{"formula": "O vacancy near the amorphous HfO2/amorphous InGa3Zn2O8 interface", "case": "z = 1.7 Å into a-InGa3Zn2O8 (z = 0 at interface 2), bonding neighbors: 2 Ga, 1 In, 1 Zn", "xc": "r2SCAN meta-GGA", "remark": "one site in one model; a metastable level in HSE06; the glass itself may hold the carrier; includes a wider rearrangement of the stack; not converged with the cell's size; the same calculation in HSE06 missed its lab check", "thermodynamic charge-state transition energy (+1/0) measured from the valence band top of amorphous InGa3Zn2O8 [eV]": 1.31}
{"formula": "Ge–Si bond cleavage in Ge(GeH3)2(OH)-SiH3 (a cluster model of SiGe) by HF2⁻ in aqueous solution", "case": "direct reaction in 1 M etchant without forming an adduct, 3 extra explicit solvent waters", "xc": "r2SCAN-D4/SMD//B3LYP-D4", "remark": "this method missed its lab check; ωB97M-V's barriers for Ge and SiGe are far above those from measured etch rates", "Gibbs free energy barrier at 25 °C (largest rise from the reactants or any preceding minimum) [kJ mol⁻¹]": 140.7, "base-10 logarithm of the per-bond Eyring rate in s⁻¹ at 25 °C and an etchant concentration of 1 mol L⁻¹": -11.9}